Calculated properties

## oxygen vacancy with 2 incorporated fluorine atoms near the interface of amorphous HfO2 on amorphous InGa3Zn2O8, 5.8 Å into the amorphous HfO2 from interface 1
DFT (r2SCAN) results
remark: one site in one model; a lower structure may be missing; not checked against measurements
BE (positive if bound) vs. 2 separate interstitial F 4.0 Å into a-HfO2, EF set at the a-InGa3Zn2O8 VBM: 1.50 eV